W native oxide, modeled as a-WO₃ with 4.1 OH/nm², reaction [C4H12NSi]H* + MoCl5 → [C4H12NSi]MoCl4* + HCl at a full inhibitor layer of bis(dimethylamino)dimethylsilane (bound by SiMe2(NMe2)2 + 2 H* → SiC4H13N* + C2H7N; 2.0 per nm²), 1.46 nm² supercell by rev-vdW-DF2//r2SCAN+rVV10 (remark: not checked against measurements; a product has no bond to the surface, and might desorb; one patch of a glass that a learned potential made; other bonds change too; the reference layer relaxed to a lower form) -> E(adsorbed products) − E(separated reactants) -1.07 eV, ΔE_rxn (separated reactants → separated products) -0.62 eV
loss of one O atom from adsorbed WOI to the W(110) surface, leaving WI* and O* by rev-vdW-DF2 -> length of the breaking W-O bond in the transition state 2.55 Å, TS imaginary mode frequency with a frozen slab (absolute value) 38 cm-1, total net Bader charge of the adsorbed species in the TS geometry -1.33 e, ΔZPE‡ (forward) -0.02 eV
gaseous TiFCl, name: chlorofluorotitanium by B2GP-PLYP-D3(BJ)//ωB97X-D3(BJ) (remark: not checked against measurements) -> adiabatic ionization energy 7.98 eV
additional molybdenum atom in the amorphous Zr₂Al₂O₇ matrix, charge state q = +3, arithmetic mean over cells by PBEsol on r2SCAN geometries (remark: not checked against measurements; a learned potential made the glass; an electronic state is unsure; a lower path may be missing; a saddle is unconfirmed) -> ΔE‡ for 10 Å migration from the lowest-energy site 5.23 eV
monoclinic ZrO₂, substitutional copper impurity at the zirconium site, spin-1 center in the +1 charge state, symmetry close to C1 by DD-PBE0 on HSE06 geometries (remark: a lower, rearranged state exists) -> net unpaired spin on all copper atoms combined 0.01 electrons, net unpaired spin on all oxygen atoms combined 2.04 electrons, net unpaired spin on all zirconium atoms combined -0.05 electrons
Mg + Sb system (two neutral atoms in free space), energies in the center-of-mass system, collision at zero impact parameter, lowest state found by scalar-relativistic LDA (remark: not checked against measurements) -> r_min at 1000 eV 0.526 Å
am-InGaZnO₄, O atom (bonded to 1 In, 1 Ga and 2 Zn; 3.80 Å from the defect) at interstitial H (charge +1; as a hydroxyl; nearest metals Zn at 2.3 Å, In at 2.5 Å, Zn at 2.6 Å, Ga at 2.6 Å and Zn at 2.8 Å) by HSE06 on r2SCAN geometries (remark: such values missed their lab check; a learned potential made the glass) -> ¹⁷O QCC (C_Q) 1.43 MHz
Si, indium on a lattice site, lowest-energy configuration for each charge state by DD-r2SCAN -> V_rel (q = -1, E_F = VBM) 11.4 Å^3, relaxation volume ΔV_rel of the -1 charge state, Fermi energy at the conduction band edge 14.2 Å^3, dE_f/dε_∥ ((001) biaxial strain, tension positive, charge state -1, E_F = E_VBM) -89 meV/%, strain coefficient of the formation energy for uniaxial stress along [110], tension positive, charge state q = -1, E_F = VBM -42 meV/%